Computed values

Crystal	Symmetry	Functional	Remark	Net moment [μB/atom]
rhombohedral Br1 I1 Zr1	R3m, #160	r2SCAN	-	0.00
tetragonal Al5 Cu1 W8	P4/mmm, #123	r2SCAN	-	0.00
trigonal Ga1 In1 Se2 Si1	P3m1, #156	r²SCAN+rVV10	-	0.00
monoclinic Ga2 O9 Tb4	P21/c, #14	r2SCAN	4f moments left out	0.00